CH3CH2O adsorbed on the (0001) surface of Ru precovered with 3.1 Me-amd per nm² (1.59 nm² cell, Me-amd: N,N'-dimethylacetamidinate) was studied in rev-vdW-DF2 (remark: this method missed its lab check on clean surfaces), where its ΔEf (vs. CH4(g), H2O(g), H2(g)) equals 1.58 eV. The band of the Si-O stretch of O bonded to two Al and Si (mixed with the bend of OH bonded to two Al; skeletal bend at Si bonded to three C and O; one mode per cell) at the reacting site before the step O-SiMe3* + TiCl4 → O-TiCl3* + SiMe3Cl (earlier: SiMe3(NMe2) binds at O-H and loses NMe2 as HNMe2) on hydroxylated α-Al2O3(0001) surface with 15.3 bridging OH groups per nm² (computational cell 1.4 nm² in area) was studied in PBEsol (remark: such values missed their lab check in r2SCAN+rVV10), where its band position (harmonic approximation) equals 902 1/cm. Within r2SCAN+rVV10 + harmonic transition-state theory on rescaled rev-vdW-DF2 geometries and vibrations, inward diffusion of Cl at the Rh(110) surface (1.6 Cl atoms/nm², from its most stable site on the surface to that 2.15 to 4.3 Å deep) (remark: not checked against measurements; a lower route may have been missed) is found to have a log₁₀ rate constant (s⁻¹) at 200 °C of -74.8, a log₁₀ rate constant (s⁻¹) at 300 °C of -59.7 and a log₁₀ rate constant (s⁻¹) at 400 °C of -49.1. Within binary-encounter-Bethe (BEB) theory on Hartree-Fock orbitals with an ωB97M-V threshold, gaseous TiF2(NH2) (name: amidodifluorotitanium) (remark: not checked against measurements) is found to have a total electron-impact ionization cross section Q_ion(10 eV) of 0.0692 Å², a total electron-impact ionization cross section Q_ion(12 eV) of 0.222 Å² and a total electron-impact ionization cross section Q_ion(15 eV) of 0.611 Å². Within G0W0@ωB97X-D3(BJ)//ωB97X-D3(BJ), gaseous Se(CF3)Cl (name: chloro(trifluoromethyl)selenium) is found to have a binding energy of occupied level 7 counted down from the HOMO, degenerate levels counted once of 16.4 eV, a binding energy of occupied level 8 counted down from the HOMO, degenerate levels counted once of 17.4 eV and a binding energy of occupied level 9 counted down from the HOMO, degenerate levels counted once of 19.2 eV. Within HSE06-D3//r2SCAN+rVV10, SiH2(NHtBu)2 adsorbed on Si(111), with one Cl on each top Si atom (adsorbed as the whole molecule, 0.65 per square nanometre) (remark: not checked against measurements) is found to have an energy of adsorption, negative when adsorption is favorable of -0.57 eV. A H interstitial next to substitutional Al on the Si site in alpha-quartz silica (P3_221, #154) (minimum-energy configuration at every charge state) was studied in HSEsol (remark: not checked against measurements), where its relaxation volume of the defect with charge +1, electron chemical potential at the VBM equals 12.3 Å^3 and its trace of the relaxation volume tensor for q = +1, EF at the CBM equals 28.9 Å^3. Pd on Si's site in 4H-SiC (P63mc) (4H polytype, charge 0, spin 1, on the hexagonal site of Si, about Cs symmetry, nucleus: C with 3 Si at 1.84 to 1.85 Å and 1 Pd at 2.10 Å, 2.1 Å from the atom with the most spin) was studied in DD-PBE0 on HSE06 geometries (remark: the ground state is unsure), where its A_iso(¹³C) equals 26.5 MHz, its b(¹³C) (where A∥ = a + 2b) equals 13.6 MHz and its spin-up minus spin-down electron count in the atom's Voronoi cell equals 0.314 electrons. Within PBE0-D3(BJ)//ωB97X-D3(BJ), the product complex of the gas-phase ligand exchange Ru(CH2CHCH2)2(cod) + BH3 → RuH(CH2CHCH2)(cod) + BH2CH2CHCH2 (singlet; cod: 1,5-cyclooctadiene) (remark: not checked against measurements) is found to have an enthalpy minus the summed enthalpies of the isolated reactants, all at 298 K of -112.9 kJ mol⁻¹. the reactant complex of the gas-phase abstraction Al(CH3CH(CH3)O)(CH3)2 + Br → Al(CH3C(CH3)O)(CH3)2 + HBr (doublet spin state) was studied in PBE0-D3(BJ)//ωB97X-D3(BJ) (remark: not checked against measurements), where its enthalpy minus the summed enthalpies of the isolated reactants, all at 298 K equals -135.0 kJ mol⁻¹. A Ge atom (bonded to 3 Si at 2.38 to 2.40 Å and 1 Ge at 2.43 Å; 3.8 Å from the defect's centre; 0.7 Å into the Si0.5Ge0.5 from the interface) at a Ge vacancy (charge 0; 3.5 Å into the Si0.5Ge0.5 from the interface) in a stack of pseudomorphic Si0.5Ge0.5 on Si(001) was studied in PBEsol ΔSCF on HSE06 geometries (remark: atoms' shifts narrowly missed their lab check; one small model of the interface), where its Ge 2p core-level shift (CLS) from the mean binding energy inside the Si0.5Ge0.5 in the absence of the defect equals -0.14 eV, its Ge 2p ΔBE (initial-state part, ref. mean BE inside Si0.5Ge0.5 without the defect) equals -0.10 eV and its Ge 2p core-level shift due to final-state screening, measured from the interior average of the Si0.5Ge0.5 with the defect absent equals -0.04 eV. Within rev-vdW-DF2, the reaction cyclo[CCH2CHCHCHCH2CH2CH]* → cyclo[CCHCH2CH2CHCHCHCH]* + H* on Al/Cu-terminated θ-CuAl2(101) (remark: this method missed its lab check) is found to have a transition-state energy relative to the adsorbed reactant of 1.13 eV. Within rev-vdW-DF2//r2SCAN+rVV10, the reaction O-H* + TiCl4 → O-TiCl3* + HCl (first ligand exchange) on Si0.5Ge0.5(100):OH,H with OH bonded to each dimer Si and H to each dimer Ge, on alternate sides of the row (slab model with a 1.22 nm² lateral cell) (remark: not checked against measurements; one random arrangement of the alloy) is found to have a reactant adsorption energy (negative if bound) of -0.73 eV, an energy of the separated products relative to the separated reactants of -0.42 eV, an overall reaction energy at the best site found, separated reactants to separated products of -0.48 eV, an energy of reaction from isolated reactants to adsorbed products, before any product desorbs of -0.59 eV and a desorption energy E_des (gaseous product) of 0.16 eV. Within PBE0-D3(BJ)/SMD//B3LYP-D4, neutral Si–N hydrolysis of SiF3-NHSiF3 (Si3N4 cluster model) in water (associative mechanism, in pure water, 3 extra water molecules treated explicitly) (remark: this method missed its lab check) is found to have a ΔG(isolated reactants → Si–N cleavage TS4) at 25 °C of -0.7 kJ mol⁻¹ and a product-complex free energy at 25 °C, referenced to the free reactants of -23.8 kJ mol⁻¹. polar orthorhombic ZrO2 (space group 29) with cation-site Tm at 6.25% and compensating O vacancies on 1.56% of the O sublattice (zero stress, one Zr30Tm2O63 special quasirandom structure (SQS)) was studied in HSE06 (remark: not checked against measurements), where its bulk modulus (Voigt–Reuss–Hill average) equals 204 GPa and its Hill average of the shear modulus, μH equals 100 GPa. An In atom (bonded to 5 O; 3.69 Å from the defect) at two interstitial H from a split H2 (charge 0; as one H on metal and a hydroxyl; the metals nearest to either H are Zn at 1.7 Å, Zn at 1.7 Å, Zn at 2.3 Å, Ga at 2.4 Å and Ga at 2.6 Å) in amorphous InGaZnO4 of low density (5.53 g/cm³) was studied in LAK on r2SCAN geometries (remark: such values missed their lab check, which had only other elements; a learned potential made the glass), where its ¹¹⁵In NQCC (C_Q) equals 158 MHz.